Computed values

| compound | case | theory | remark | result |
|---|---|---|---|---|
| H-terminated Ge(100)-(2×1) (one H per dimer atom) | band of the antisymmetric N-C stretch of CH3 bonded to N (3 modes per cell) at the reacting site after the step Ge-H* + Hf(NMe2)4 → Ge-Hf(NMe2)3* + HNMe2, cell area 1.3 nm² | r2SCAN+rVV10 | the product may have lower forms | harmonic wavenumber of the band's lowest mode 1177 cm-1; harmonic wavenumber of the band's highest mode 1188 cm-1 |
| α-cristobalite SiO2(101) surface with 4.9 single silanol groups per nm² | band of the umbrella of CH3 bonded to N (4 modes per cell) at the reacting site after the step O-Mo(NMe2)3* → O-MoH(NMe2)2* + MeN=CH2 (earlier: Mo(NMe2)4 binds at O-H and loses NMe2 as HNMe2), cell area 1.6 nm² | r2SCAN+rVV10 | such values missed their lab check in r2SCAN+rVV10; the product may have lower forms | harmonic wavenumber of the band's lowest mode 1409 cm-1; harmonic wavenumber of the band's highest mode 1453 cm-1 |
| clean Ru(0001) | band of the rock of CH3 bonded to C (mixed with the skeletal bend at C bonded to two C and O; the higher in wavenumber of 2 such; 8 modes per cell) at the reacting site after the step Cu(acac)2 → Cu(acac)* + acac*, cell area 1.0 nm² | r2SCAN+rVV10 | such values missed their lab check in r2SCAN+rVV10; the product may have lower forms | harmonic wavenumber of the band's lowest mode 969 cm-1; harmonic wavenumber of the band's highest mode 1019 cm-1 |
| hydroxylated (0001) face of La2O3 in the hexagonal phase with an areal density of 10.0 OH per nm² | band of the bend of OH bonded to three La (the 3rd highest in wavenumber of 4 such; 3 modes per cell) at the reacting site after the step O-H* + O-HfCl3* → (O)2HfCl2* + HCl (earlier: HfCl4 binds at O-H and loses Cl as HCl), cell area 1.2 nm² | r2SCAN+rVV10 | such values missed their lab check in r2SCAN+rVV10; one of several forms of this termination; the product may have lower forms; less sure, as it couples to atoms that were held | harmonic wavenumber of the band's lowest mode 489 cm-1; harmonic wavenumber of the band's highest mode 541 cm-1 |
| β-Si3N4(0001) surface terminated with 6.0 NH2 and 6.0 NH per nm² | band of the Si-N stretch of NH2 bonded to Si (mixed with the motion of the slab's own bonds; rock of NH2 bonded to Si; 7 modes per cell) at the reacting site after the step N-MoF5* + NH3 → N-MoF4(NH2)* + HF (earlier: MoF6 binds at N-H and loses F as HF; one surface proton had also moved), cell area 1.5 nm² | r2SCAN+rVV10 | such values missed their lab check in r2SCAN+rVV10; the product may have lower forms | harmonic wavenumber of the band's lowest mode 845 cm-1; harmonic wavenumber of the band's highest mode 913 cm-1; harmonic wavenumber (as seen by a field normal to the surface) 887 cm-1; harmonic wavenumber (as seen by a field parallel to the surface) 882 cm-1 |
| hydroxylated α-Al2O3(0001) surface with 15.3 bridging OH groups per nm² | band of the symmetric C-H stretch of CH3 bonded to N (2 modes per cell) at the reacting site before the step O-H* + O-SiMe2(NMe2)* → (O)2SiMe2* + HNMe2 (earlier: SiMe2(NMe2)2 binds at O-H and loses NMe2 as HNMe2), cell area 1.4 nm² | r2SCAN+rVV10 | such values missed their lab check in r2SCAN+rVV10 | harmonic wavenumber of the band's lowest mode 2935 cm-1; harmonic wavenumber of the band's highest mode 2942 cm-1 |
| clean Ir(111) | band of the antisymmetric deformation of CH3 bonded to N (the higher in wavenumber of 2 such; 2 modes per cell) at the reacting site after the step SiMe3* → SiMe2* + Me* (earlier: SiMe3(NMe2) dissociates at its bond to NMe2), cell area 1.0 nm² | r2SCAN+rVV10 | such values missed their lab check in r2SCAN+rVV10; the product may have lower forms | harmonic wavenumber of the band's lowest mode 1448 cm-1; harmonic wavenumber of the band's highest mode 1464 cm-1 |
| bare Si(100), with buckled dimers (p(2×2)) | band of the C-C stretch of CH bonded to two C and Hf (mixed with the bend of CH bonded to two C and Hf; the higher in wavenumber of 2 such; 2 modes per cell) at the reacting site after the step HfCp(NMe2)3 → Hf(C5H5)(NMe2)2* + NMe2*, 1.2 nm² cell | r2SCAN+rVV10 | the product may have lower forms | harmonic wavenumber of the band's lowest mode 1383 cm-1; harmonic wavenumber of the band's highest mode 1391 cm-1 |
| aminated m-HfO2(001) (bridging NH2: 3.8 nm⁻², bridging OH: 3.8 nm⁻²) | band of the bend of OH bonded to two Hf (the 3rd highest in wavenumber of 3 such; 2 modes per cell) at the reacting site after the step N-H* + HfCl4 → N-HfCl3* + HCl, cell area 1.1 nm² | r2SCAN+rVV10 | such values missed their lab check in r2SCAN+rVV10; the product may have lower forms | harmonic wavenumber of the band's lowest mode 869 cm-1; harmonic wavenumber of the band's highest mode 879 cm-1 |
| clean Mo(110) | band of the W-F stretch of F bonded to Mo and W (2 modes per cell) at the reacting site after the step WF6 → WF5* + F*, cell area 1.1 nm² | r2SCAN+rVV10 | such values missed their lab check in r2SCAN+rVV10; the product may have lower forms | harmonic wavenumber of the band's lowest mode 499 cm-1; harmonic wavenumber of the band's highest mode 517 cm-1 |
| clean W(110) | band of the skeletal bend at C bonded to O, Ru and two W (mixed with the symmetric Ru-C stretch of CH2 bonded to C and Ru; 2 modes per cell) at the reacting site after the step Ru(dmbd)(CO)3 → Ru(dmbd)(CO)2* + CO* (dmbd = 2,3-dimethylbutadiene), cell area 1.1 nm² | r2SCAN+rVV10 | such values missed their lab check in r2SCAN+rVV10; the product may have lower forms | harmonic wavenumber of the band's lowest mode 374 cm-1; harmonic wavenumber of the band's highest mode 383 cm-1 |
| fluorinated wurtzite ZnO(10-10), with 11.9 F per nm² | band of the antisymmetric Zn-F stretch of F bonded to two Zn (mixed with the antisymmetric Zn-O stretch of O bonded to four Zn; antisymmetric Zn-F stretch of F bonded to three Zn; 9 modes per cell), cell area 1.3 nm² | r2SCAN+rVV10 | such values missed their lab check in r2SCAN+rVV10 | harmonic wavenumber of the band's lowest mode 400 cm-1; harmonic wavenumber of the band's highest mode 489 cm-1 |
| amorphous InGaZnO4 slab bearing 6.9 OH per square nanometer of surface | band of the rock of CH3 bonded to C (the 2nd highest in wavenumber of 3 such; 2 modes per cell) at the reacting site before the step O-H* + O-SiH2(NHtBu)* → (O)2SiH2* + tBuNH2 (earlier: SiH2(NHtBu)2 binds at O-H and loses NHtBu as tBuNH2), cell area 1.2 nm² | r2SCAN+rVV10 | such values missed their lab check in r2SCAN+rVV10; one small patch, and a learned potential made the glass | harmonic wavenumber of the band's lowest mode 1047 cm-1; harmonic wavenumber of the band's highest mode 1059 cm-1 |
| clean Ta(110) | band of the bend of CH bonded to two C and Ru (the 6th highest in wavenumber of 6 such; 3 modes per cell) at the reacting site after the step RuCp2 → Ru(C5H5)* + C5H5*, cell area 1.2 nm² | r2SCAN+rVV10 | such values missed their lab check in r2SCAN+rVV10; the product may have lower forms | harmonic wavenumber of the band's lowest mode 780 cm-1; harmonic wavenumber of the band's highest mode 794 cm-1 |
| Si0.5Ge0.5(100) with each dimer bearing OH at its Si end and H at its Ge end, on alternating sides from dimer to dimer along the row | band of the bend of OH bonded to Si (mixed with the Si-O stretch of OH bonded to Si; 2 modes per cell) at the reacting site after the step O-H* + HfCl4 → O-HfCl3* + HCl, cell area 1.2 nm² | r2SCAN+rVV10 | one random arrangement of the alloy; the product may have lower forms | harmonic wavenumber of the band's lowest mode 787 cm-1; harmonic wavenumber of the band's highest mode 797 cm-1 |